Nb2WRe5N12 (Amm2, #38) by GGA-PBEsol -> calculated energy band gap 0.00 eV